| compound | space group | functional | remark | result | measured |
|---|---|---|---|---|---|
| monoclinic CaGa2O7Sm2 | Cc, #9 | DFT (r2SCAN) | 4f levels left out | computed least direct gap 4.59 eV | - |
| cubic calcium dioxide (CaO2) | Pa-3, #205 | hybrid DFT (HSE06) | - | computed least direct gap 5.83 eV; density 3.01 g/cm³; energy above competing phases 58 meV/atom | CaO2 (I4/mmm): density 3.23 g/cm³ |